formula, space group, system, functional, result
CaCu2Si2, I4/mmm, -, PBEsol, ω_ln 21.7 meV; twice the first moment of the Eliashberg function α²F(ω) 215 meV²
EuGe2-type BaSi2, -, -, PBEsol, ω_ln 19.9 meV; clean-limit London penetration depth 58 nm; clean-limit coherence length 1797 nm; twice the first moment of the Eliashberg function α²F(ω) 263 meV²
C54 TiSi2, Fddd, spin-orbit: if heavy, r2SCAN, "ω_ln 30.9 meV; product λ⟨ω²⟩ of EPC constant and mean square phonon frequency in r2SCAN, with any SOC correction 348 meV²"
TiNb4MoSn2, P-4m2, -, PBEsol, ω_ln 14.8 meV; clean-limit London penetration depth 110 nm; clean-limit coherence length 4 nm; superconducting gap anisotropy on the Fermi surface 42 %; twice the first moment of the Eliashberg function α²F(ω) 486 meV²
NiSi4P3, R3m, spin-orbit: if heavy, r2SCAN, "ω_ln 23.2 meV; product λ⟨ω²⟩ of EPC constant and mean square phonon frequency in r2SCAN, with any SOC correction 184 meV²"
Ti4SiN3, R-3m, -, r2SCAN, "ω_ln 32.7 meV; clean-limit London penetration depth (r2SCAN) 64 nm; ξ_clean (r²SCAN) 79 nm; spread of SC gap Δ(k) over the FS, r2SCAN 53 %; r2SCAN-calculated λ × mean-squared phonon energy 977 meV²"
ScZrTc3Ru, P6_3mc, spin-orbit: if heavy, r2SCAN, "ω_ln 17.2 meV; clean-limit λ_L (r2SCAN, SOC-corrected where applicable) 61 nm; ξ_clean (r²SCAN, incl. spin-orbit coupling correction, if any) 107 nm; r2SCAN pairing gap variation over the Fermi surface, with spin-orbit correction if any 44 %; product λ⟨ω²⟩ of EPC constant and mean square phonon frequency in r2SCAN, with any SOC correction 233 meV²"
ScTi4N5, I4/mmm, -, PBEsol, ω_ln 34.6 meV; clean-limit London penetration depth 38 nm; clean-limit coherence length 64 nm; superconducting gap anisotropy on the Fermi surface 51 %; twice the first moment of the Eliashberg function α²F(ω) 1206 meV²